DFT results

We ran PBEsol on 27R-SiC (biaxial ε_∥ = +0.5%, (0001) plane) and found that its harmonic average of the effective mass of holes over crystal directions is 0.620 m_0, its strain energy per atom is 0.930 meV atom⁻¹ and its half-trace of the in-plane stress tensor (compression negative) is 2.926 GPa. Measurements on unstrained SiC (α, hexagonal, P63mc) find a hole mass of 1 m_e.
We ran revPBE on rhombohedral GaAl2InS6 [R3] (biaxial ε_∥ = +2.4%, (11-20) plane) and found that its harmonic average of the effective mass of holes over crystal directions is 0.629 m_0.
We ran PBEsol on rhombohedral NbTaLi2O6 [R3] and found that its harmonic average of the effective mass of holes over crystal directions is 2.041 m_0.
When orthorhombic SnTi2O6 [C222] is calculated with PBEsol (remark: doubtful), the harmonic average of the effective mass of holes over crystal directions is 2.748 m_0.
When orthorhombic ordered Hf0.75Zr0.25O2 [Cmmm] (under 10 GPa) is calculated with optB88-vdW (remark: doubtful), the harmonic average of the effective mass of holes over crystal directions is 0.730 m_0.
When cubic perovskite TiCaO3 is calculated with GLLB-SC (remark: doubtful), the harmonic average of the effective mass of holes over crystal directions is 1.507 m_0.
When hexagonal GeHfO4 [P-6m2] is calculated with r²SCAN (remark: doubtful), the harmonic average of the effective mass of holes over crystal directions is 2.789 m_0.
When tetragonal ordered Hf0.5Zr0.5O2 [I4_1/a] is calculated with TPSS (remark: doubtful), the harmonic average of the effective mass of holes over crystal directions is 1.592 m_0.
We ran r²SCAN on calcite-type InBO3 (biaxial ε_∥ = -1.5%, (10-10) plane) and found that its harmonic average of the effective mass of holes over crystal directions is 1.474 m_0, its strain energy per atom is 4.301 meV atom⁻¹ and its half-trace of the in-plane stress tensor (compression negative) is -4.243 GPa.
When tetragonal Zr2TiHfO8 [I-42m] (biaxial ε_∥ = +1%, (100) plane) is calculated with PBEsol, the harmonic average of the effective mass of holes over crystal directions is 1.605 m_0, the strain energy per atom is 2.273 meV atom⁻¹ and the half-trace of the in-plane stress tensor (compression negative) is 3.635 GPa.
We ran PBE on rutile-type CaBr2 (under 1 GPa) and found that its harmonic average of the effective mass of holes over crystal directions is 1.671 m_0.
We ran r²SCAN+D3(BJ) on orthorhombic PAsO4 [Pnma] (biaxial ε_∥ = -3%, (100) plane) (remark: doubtful) and found that its harmonic average of the effective mass of holes over crystal directions is 3.441 m_0 and its strain energy per atom is 12.65 meV atom⁻¹.
When elpasolite AlLiNa2H6 (uniaxially strained by -1% along [110]) is calculated with PBE (remark: doubtful), the harmonic average of the effective mass of holes over crystal directions is 0.630 m_0.
When orthorhombic Zr5MgBa4O15 [Cmmm] is calculated with PBE (remark: doubtful), the harmonic average of the effective mass of holes over crystal directions is 2.057 m_0.
When paraelectric NbLiO3 (under 8 GPa) is calculated with GLLB-SC (remark: doubtful), the harmonic average of the effective mass of holes over crystal directions is 1.017 m_0.
When monoclinic ordered CdS0.5Se0.5 [Cm] (biaxial ε_∥ = -1%, (100) plane) is calculated with PBE, the harmonic average of the effective mass of holes over crystal directions is 0.245 m_0, the strain energy per atom is 1.234 meV atom⁻¹ and the half-trace of the in-plane stress tensor (compression negative) is -0.645 GPa.
When ScInAlN3 [Imm2] (+2.4% uniaxial strain along [001], other dimensions held) is calculated with AM05, the harmonic average of the effective mass of holes over crystal directions is 0.470 m_0.
We ran LDA on trigonal HfSiC2 [P3m1] (remark: doubtful) and found that its harmonic average of the effective mass of holes over crystal directions is 1.300 m_0.
We ran r²SCAN on orthorhombic SnSi2N4 [Imma] and found that its harmonic average of the effective mass of holes over crystal directions is 0.641 m_0.
We ran MS2 on monoclinic ZnCd6SeTe6 [Cm] and found that its harmonic average of the effective mass of holes over crystal directions is 0.190 m_0.
When matlockite (PbFCl) [P4/nmm] (under 4 GPa) is calculated with PBE, the harmonic average of the effective mass of holes over crystal directions is 0.836 m_0.
When natrite (Na2CO3) (biaxial ε_∥ = -1%, (010) plane) is calculated with PBE (remark: doubtful), the harmonic average of the effective mass of holes over crystal directions is 3.073 m_0.
When rhombohedral Al2GaInO6 [R3] (biaxial ε_∥ = -3.6%, (0001) plane) is calculated with PBEsol (remark: doubtful), the harmonic average of the effective mass of holes over crystal directions is 1.998 m_0.
When orthorhombic Ti2N2FBr [Pmm2] is calculated with r²SCAN (remark: doubtful), the harmonic average of the effective mass of holes over crystal directions is 0.351 m_0.
We ran PBE on CdHg2Zn2S5 [Imm2] (+0.75% biaxial strain in the (010) plane) and found that its harmonic average of the effective mass of holes over crystal directions is 0.211 m_0, its strain energy per atom is 0.666 meV atom⁻¹ and its half-trace of the in-plane stress tensor (compression negative) is 0.694 GPa.
When Na2BaMgPNO8 [P3] is calculated with WC (remark: doubtful), the harmonic average of the effective mass of holes over crystal directions is 3.089 m_0.
We ran PBEsol+U on Ba2SrTi3O9 [P4mm] and found that its harmonic average of the effective mass of holes over crystal directions is 1.245 m_0.
We ran LDA on monoclinic ZnCd2MgS4 [Pm] (biaxial ε_∥ = +2.4%, (001) plane) and found that its harmonic average of the effective mass of holes over crystal directions is 0.424 m_0, its strain energy per atom is 7.398 meV atom⁻¹ and its half-trace of the in-plane stress tensor (compression negative) is 2.248 GPa.
When rhombohedral InScO3 [R32] is calculated with PBEsol (remark: doubtful), the harmonic average of the effective mass of holes over crystal directions is 1.473 m_0.
When rhombohedral ordered OsGe0.25Si0.75 [R3] (biaxial ε_∥ = -3%, (11-20) plane) is calculated with PBEsol (remark: doubtful: the gap is so narrow that the bands may be inverted), the harmonic average of the effective mass of holes over crystal directions is 1.110 m_0.
When cubic KCsTeCl6 [F-43m] (uniaxially strained by -1% along [110]) is calculated with PBEsol (remark: doubtful), the harmonic average of the effective mass of holes over crystal directions is 2.232 m_0.
We ran PBE on monoclinic Al2GaPAs2 [Cm] and found that its harmonic average of the effective mass of holes over crystal directions is 0.218 m_0.